First-principles data

Calculations on the gas-phase reaction Ru(C2H5)Cp(CO)2 + SiH3NHSiH3 → Ru(N(SiH3)2)Cp(CO)2 + C2H6 (second reactant: a molecular model of an imide bridge; surface modeled: silicon nitride) with PBE0-D3(BJ)//ωB97X-D3(BJ) (remark: not checked against measurements; one step's saddle wasn't found in DFT) yield a TS enthalpy at 298 K relative to separated reactants (singlet pathway, step 1 of 2) of 186.3 kJ/mol.
Calculations on the gas-phase ligand exchange Co(CH2CHCH2)(CO)3 + BCl3 → CoCl(CO)3 + BCl2CH2CHCH2 with r²SCAN-D4//ωB97X-D3(BJ) (ωB97X-V for some structures) (remark: not checked against measurements; part of the path wasn't followed, so the barrier may be higher) yield a TS enthalpy at 298 K relative to separated reactants (singlet pathway, step 2 of 2) of 22.7 kJ/mol.